compound	symmetry	theory	a-axis lattice constant [Å]	unit cell dimension b [Å]	lattice constant c [Å]	crystal density [g cm⁻³]	mean nearest-neighbour (NN) spacing [Å]	lattice angle β of the conventional cell [deg]
Rb2N2O3Se2S	Pm	DFT (PBEsol)	5.665	6.260	6.745	3.051	1.771	96.06